DFT results

Cu2Co3MnO8 (P213)
functional: r2SCAN+U
net magnetic moment: 0.14 μB per atom

tetragonal IrCoFe (I4mm, No. 107)
functional: r2SCAN
net magnetic moment: 1.96 μB per atom